First-principles data

formula; symmetry; functional; B_0 [GPa]
CdK2Rb2P2; R-3m, rhombohedral; PET-OMat-S (machine-learned potential); 14